## Ba3Hf2PbO9 (P-3m1)
DFT (PBEsol) results
single-crystal elastic constant C33: 258.7 GPa
single-crystal elastic constant C44: 94.40 GPa
Voigt-Reuss-Hill Poisson ratio ν_VRH: 0.258
isotropic aggregate VP: 5.668 km s⁻¹
shear sound speed (polycrystalline): 3.239 km s⁻¹
Debye temperature from elastic constants: 437.0 K

## TaNbMo2C3 (R3m)
r2SCAN meta-GGA results
electrical resistivity at 300 K: 62.9 μΩ·cm

## Mn1 Si1 Y1 (P4/nmm, tetragonal)
r2SCAN meta-GGA results
lowest zone-center optical phonon frequency (negative if imaginary): 136.6 1/cm

## ordered CsSrSb0.5As0.5 (P4mm, tetragonal)
mTASK results
orientationally averaged effective hole mass (harmonic average): 1.600 m_e

## ordered Mg0.25Cd0.75S0.25Te0.75 (R3m, rhombohedral)
HSE06 hybrid DFT results
atomic volume: 32.3 Å³/atom

## Al1 Ga1 Y1 (P-6m2, hexagonal)
DFT (PBEsol) results
remark: doubtful: it relaxed to a cell whose proportions differ from the given one's by over 8%
bulk modulus K: 80 GPa

## alpha-Ti (P63/mmc), -2% uniaxial strain along [0001]
DFT (PBEsol) results
calculated band gap: 0.00 eV
experiment: unstrained Ti (P63/mmc): band gap 0 eV (a metal, no gap)

## PdPt3Ge4 (Pm)
rSCAN results
electronic density of states near the Fermi level (within about 0.4 eV): 0.266 states/eV per atom

## Co3 Ni2 Pt1 (P3m1, trigonal)
r2SCAN meta-GGA results
lowest zone-center optical phonon frequency (negative if imaginary): 60.32 1/cm

## Ni1 Si2 Y1 (R-3m, rhombohedral)
OFR2 results
atomic volume: 16.2 Å³/atom

## ordered Zr0.5Ti0.5WN (Amm2, orthorhombic)
DFT (PBEsol) results
formation energy: -0.79 eV/atom

## MgCdSn2P4 (I-4)
DFT (PBEsol) results
remark: doubtful
mean electronic dielectric constant ε∞: 10.94
polarization-averaged long-wavelength refractive index: 3.308